Calculated properties

compound & space group & case & expt. & theory & remark & result \\
\hline
MoO₁₂W₃ & I4mm & - & - & RPBE & doubtful: the gap is so narrow that the bands may be inverted & hole effective mass (harmonic mean over directions) 1.660 m₀ \\
MoSSe & - & isolated sheet & - & DFT-PBEsol & - & calculated energy band gap 1.71 eV \\
Bi₂CaO₆Sn & R3̄ & +1.5% isotropic strain within the (0001) plane & - & SCAN & - & calculated Eg (direct) 3.141 eV \\
BaLaMn2Sb4 & I4mm & +1.2% biaxial strain in the (110) plane & - & DFT-PBE & - & length of lattice vector a 4.448 angstrom; length of lattice vector c 23.25 angstrom; volumetric mass density 6.306 g cm⁻³; average nearest-neighbour interatomic distance 3.015 angstrom; shortest Ba–X distance (X in the first shell) 3.579 angstrom; maximum first-shell Ba–neighbour separation r_max 4.448 angstrom \\
GeO₆Si₂ & C2 & +1.5% [010] uniaxial strain, lateral dimensions fixed & - & DFT-PBE & - & E(ε) − E(0) 0.452 meV/atom; σ (uniaxial, tension positive) 1.163 GPa \\
18H-SiC & P3m1 & - & SiC (3C, F-43m): smallest direct gap 6.0 eV (298 K) & DFT (LDA) & - & calculated Eg (direct) 3.154 eV \\
HfS3 & - & sheet & - & MACE-MPA-0 (machine-learned potential) & without LO-TO splitting & highest optical phonon frequency at Γ 472 cm^-1 \\
BaNaNbO₆Ti & F4̄3m & - & - & DFT-HSE06 & - & calculated Eg (direct) 3.039 eV \\
CoDySi & Pnma & - & - & DFT (LDA) & - & average DOS within approximately ±0.4 eV of the Fermi level 2.966 states/eV per atom; spin polarisation of the electronic states near the Fermi level -78.59 %; largest atomic spin magnetic moment 4.762 μB \\
Zn2SSe & R3m & at 1 GPa & - & DFT-PBEsol & - & effective mass of electrons 0.13 m₀ \\
AlB₃N₄ & Pmm2 & pressure: 2 GPa & - & PBE0@PBE & - & calculated energy band gap 4.37 eV \\
B₂CoFe & Pmn2₁ & -1.5% isotropic strain within the (010) plane & - & DFT-PBEsol & - & length of lattice vector a 2.941 angstrom; b 5.314 angstrom; length of lattice vector c 3.865 angstrom; volumetric mass density 7.500 g cm⁻³; average nearest-neighbour interatomic distance 1.934 angstrom; shortest Co–X distance (X in the first shell) 2.059 angstrom \\